First-principles data

wurtzite GaN (P63mc), +2% biaxial strain in the (10-10) plane by DD-r2SCANH => calculated band-gap energy 3.13 eV [lab value: unstrained GaN (wurtzite, P63mc): band gap 3.42 eV (300 K)]
AlBa2NbO6 (Fm-3m, cubic) by DSH => calculated band-gap energy 5.60 eV